DFT results

Task: estimate the r2SCAN+rVV10 result for Rb2AgCuCl6 (space group Fm-3m).
Answer: D_calc 3.85 g/cm3, cohesive energy E_c 3.09 eV/atom and Fermi-level density of states 0.267 per eV per atom

Q: What does BEEF-vdW give for L21 Mn2CrAl (space group Fm-3m)?
A: The D_calc is 6.61 g/cm3 and the Fermi-level density of states is 0.75 per eV per atom.

Q: What does DFT-PBE give for Al₃Be₅B₄ (space group P4̄m2)?
A: The D_calc is 2.42 g/cm3, the cohesive energy E_c is 4.52 eV/atom and the Fermi-level density of states is 0.14 per eV per atom.

Task: estimate the r2SCAN+rVV10 result for Rb2CuVCl6 (space group C2/m).
Answer: D_calc 3.40 g/cm3, E_compound − E_competing phases 0 meV/atom and cohesive energy E_c 3.64 eV/atom